Calculated properties

G0W0@ωB97X-D3(BJ)//ωB97X-D3(BJ) gives gaseous In(NMe2)3 (name: tris(dimethylamido)indium) (remark: not checked against measurements) an ionization energy of occupied level 2, counted from the highest, degenerate levels grouped of 8.5 eV, an ionization energy of occupied level 3, counted from the highest, degenerate levels grouped of 10.7 eV, an ionization energy of occupied level 4, counted from the highest, degenerate levels grouped of 12.7 eV, an ionization energy of occupied level 5, counted from the highest, degenerate levels grouped of 13.0 eV, an ionization energy of occupied level 6, counted from the highest, degenerate levels grouped of 13.6 eV and an ionization energy of occupied level 7, counted from the highest, degenerate levels grouped of 14.7 eV.

G0W0@ωB97X-D3(BJ)//ωB97X-D3(BJ) predicts that gaseous MgCpBr (name: bromo(cyclopentadienyl)magnesium) (remark: not checked against measurements) has an ionization energy of occupied level 2, counted from the highest, degenerate levels grouped of 10.3 eV, an ionization energy of occupied level 3, counted from the highest, degenerate levels grouped of 11.3 eV, an ionization energy of occupied level 4, counted from the highest, degenerate levels grouped of 13.6 eV, an ionization energy of occupied level 5, counted from the highest, degenerate levels grouped of 14.1 eV, an ionization energy of occupied level 6, counted from the highest, degenerate levels grouped of 14.2 eV and an ionization energy of occupied level 7, counted from the highest, degenerate levels grouped of 18.0 eV.

G0W0@ωB97X-D3(BJ)//ωB97X-D3(BJ) predicts that gaseous SbH(tBu)2 (name: bis(tert-butyl)hydridoantimony) (remark: not checked against measurements) has an ionization energy of occupied level 2, counted from the highest, degenerate levels grouped of 9.3 eV, an ionization energy of occupied level 3, counted from the highest, degenerate levels grouped of 10.6 eV, an ionization energy of occupied level 4, counted from the highest, degenerate levels grouped of 11.7 eV, an ionization energy of occupied level 5, counted from the highest, degenerate levels grouped of 12.0 eV, an ionization energy of occupied level 6, counted from the highest, degenerate levels grouped of 13.1 eV and an ionization energy of occupied level 7, counted from the highest, degenerate levels grouped of 13.6 eV.

G0W0@ωB97X-D3(BJ)//ωB97X-D3(BJ) gives gaseous Al(MeCp)Me2 (name: dimethyl(methylcyclopentadienyl)aluminium) (remark: not checked against measurements) an ionization energy of occupied level 2, counted from the highest, degenerate levels grouped of 9.3 eV, an ionization energy of occupied level 3, counted from the highest, degenerate levels grouped of 10.0 eV, an ionization energy of occupied level 4, counted from the highest, degenerate levels grouped of 11.1 eV, an ionization energy of occupied level 5, counted from the highest, degenerate levels grouped of 12.7 eV, an ionization energy of occupied level 6, counted from the highest, degenerate levels grouped of 13.0 eV and an ionization energy of occupied level 7, counted from the highest, degenerate levels grouped of 13.1 eV.

G0W0@ωB97X-D3(BJ)//ωB97X-D3(BJ) predicts that gaseous InCl2(OtBu) (name: (tert-butoxo)dichloroindium) (remark: not checked against measurements) has an ionization energy of occupied level 2, counted from the highest, degenerate levels grouped of 11.7 eV, an ionization energy of occupied level 3, counted from the highest, degenerate levels grouped of 11.9 eV, an ionization energy of occupied level 4, counted from the highest, degenerate levels grouped of 12.2 eV, an ionization energy of occupied level 5, counted from the highest, degenerate levels grouped of 12.6 eV, an ionization energy of occupied level 6, counted from the highest, degenerate levels grouped of 12.8 eV and an ionization energy of occupied level 7, counted from the highest, degenerate levels grouped of 13.3 eV.

G0W0@ωB97X-D3(BJ)//ωB97X-D3(BJ) gives gaseous MgCp(SiH3) (name: (cyclopentadienyl)(silyl)magnesium) (remark: not checked against measurements) an ionization energy of occupied level 2, counted from the highest, degenerate levels grouped of 9.1 eV, an ionization energy of occupied level 3, counted from the highest, degenerate levels grouped of 11.8 eV, an ionization energy of occupied level 4, counted from the highest, degenerate levels grouped of 13.3 eV, an ionization energy of occupied level 5, counted from the highest, degenerate levels grouped of 13.8 eV, an ionization energy of occupied level 6, counted from the highest, degenerate levels grouped of 14.0 eV and an ionization energy of occupied level 7, counted from the highest, degenerate levels grouped of 16.9 eV.

G0W0@ωB97X-D3(BJ)//ωB97X-D3(BJ) gives gaseous AlMe2(Me-amd) (name: (N,N'-dimethylacetamidinato)dimethylaluminium) (remark: not checked against measurements) an ionization energy of occupied level 2, counted from the highest, degenerate levels grouped of 9.2 eV, an ionization energy of occupied level 3, counted from the highest, degenerate levels grouped of 10.0 eV, an ionization energy of occupied level 4, counted from the highest, degenerate levels grouped of 11.6 eV, an ionization energy of occupied level 5, counted from the highest, degenerate levels grouped of 12.1 eV, an ionization energy of occupied level 6, counted from the highest, degenerate levels grouped of 12.5 eV and an ionization energy of occupied level 7, counted from the highest, degenerate levels grouped of 13.0 eV.

G0W0@ωB97X-D3(BJ)//ωB97X-D3(BJ) gives gaseous BiOCl (name: chlorooxobismuth) (remark: not checked against measurements) an ionization energy of occupied level 2, counted from the highest, degenerate levels grouped of 10.7 eV, an ionization energy of occupied level 3, counted from the highest, degenerate levels grouped of 10.9 eV, an ionization energy of occupied level 4, counted from the highest, degenerate levels grouped of 12.0 eV, an ionization energy of occupied level 5, counted from the highest, degenerate levels grouped of 12.1 eV, an ionization energy of occupied level 6, counted from the highest, degenerate levels grouped of 12.8 eV and an ionization energy of occupied level 7, counted from the highest, degenerate levels grouped of 18.6 eV.

G0W0@ωB97X-D3(BJ)//ωB97X-D3(BJ) predicts that gaseous Al(OEt) (name: ethoxoaluminium) (remark: not checked against measurements) has an ionization energy of occupied level 2, counted from the highest, degenerate levels grouped of 10.8 eV, an ionization energy of occupied level 3, counted from the highest, degenerate levels grouped of 13.5 eV, an ionization energy of occupied level 4, counted from the highest, degenerate levels grouped of 13.8 eV, an ionization energy of occupied level 5, counted from the highest, degenerate levels grouped of 14.7 eV, an ionization energy of occupied level 6, counted from the highest, degenerate levels grouped of 16.2 eV and an ionization energy of occupied level 7, counted from the highest, degenerate levels grouped of 16.6 eV.

G0W0@ωB97X-D3(BJ)//ωB97X-D3(BJ) gives gaseous AlMe2(OPh) (name: dimethyl(phenoxo)aluminium) (remark: not checked against measurements) an ionization energy of occupied level 2, counted from the highest, degenerate levels grouped of 9.1 eV, an ionization energy of occupied level 3, counted from the highest, degenerate levels grouped of 10.3 eV, an ionization energy of occupied level 4, counted from the highest, degenerate levels grouped of 11.1 eV, an ionization energy of occupied level 5, counted from the highest, degenerate levels grouped of 11.9 eV, an ionization energy of occupied level 6, counted from the highest, degenerate levels grouped of 12.2 eV and an ionization energy of occupied level 7, counted from the highest, degenerate levels grouped of 12.6 eV.

G0W0@ωB97X-D3(BJ)//ωB97X-D3(BJ) gives gaseous Al(CH2tBu)Cl2 (name: dichloro(neopentyl)aluminium) (remark: not checked against measurements) an ionization energy of occupied level 2, counted from the highest, degenerate levels grouped of 11.6 eV, an ionization energy of occupied level 3, counted from the highest, degenerate levels grouped of 11.9 eV, an ionization energy of occupied level 4, counted from the highest, degenerate levels grouped of 11.9 eV, an ionization energy of occupied level 5, counted from the highest, degenerate levels grouped of 12.2 eV, an ionization energy of occupied level 6, counted from the highest, degenerate levels grouped of 12.4 eV and an ionization energy of occupied level 7, counted from the highest, degenerate levels grouped of 12.7 eV.